Crystal; Method; Remark; Result
In0.5625Al0.4375As/In0.6875Ga0.3125P on In0.6875Ga0.3125P(001); HSE06+SOC; -; "electron barrier from the first layer into the second -0.055 eV; hole barrier from the first layer into the second 0.346 eV; calculated first layer's gap 1.341 eV; calculated second layer's gap 1.632 eV"
P4/nmm LaOCl(001) on I41/amd Mg2NF(001); r2SCAN+rVV10; -; "work of separation 0.61 J/m²; shortest distance across 2.77 Å; interface dipole 0.92 eV"
interface of PbHfO3 with Ca0.5Pb0.5SnO3, strained to Ca0.5Pb0.5SnO3 (001); a dielectric-dependent hybrid+SOC; this method failed a lab check: barrier for electrons; electron barrier from the first layer into the second 0.234 eV
cubic CdS(110)/InGaAs2(100) [zincblende (110)]; r2SCAN+rVV10; not checked against measurements; "valence offset (film less substrate) -1.23 eV; conduction offset (film less substrate) 0.05 eV"
TiNi2Ga–Ge(110) interface; r2SCAN with HSE06 band edges; this method failed its lab check; "electron barrier 0.22 eV; hole barrier 0.43 eV"
Hf2Ge(112) on top of PtS2(0001); r2SCAN+rVV10; this method failed a lab check: work of separation; work of separation 2.68 J/m²
PdCoO2(0001) on top of ScPO4(110); r2SCAN+rVV10; this method failed a lab check: work of separation; work of separation 1.71 J/m²
P42/nmc HfO2(100) on Ia-3 In2O3(110); r2SCAN+rVV10 with HSE06 band edges; -; "valence offset (film less substrate) 0.08 eV; conduction offset (film less substrate) 3.79 eV"
PtO2(010) on top of CuBSe2(101); r2SCAN+rVV10; -; "work of separation 1.81 J/m²; shortest distance across 1.31 Å; interface dipole 1.98 eV"
Co3Zr on amorphous HfSiO4; DFT (r2SCAN); "a learned potential made the glass; this method failed a lab check: effective work function on HfO₂"; effective work function 4.072 eV
WO3(001)/Cu2HgGeS4(001); r2SCAN+rVV10 with HSE06 band edges; -; "valence offset (film less substrate) -2.22 eV; conduction offset (film less substrate) -1.64 eV"
Bi2Ti4O11(100) on top of Bi2Te2S(0001); r2SCAN+rVV10; -; "work of separation 0.17 J/m²; shortest distance across 3.19 Å; interface dipole 0.22 eV"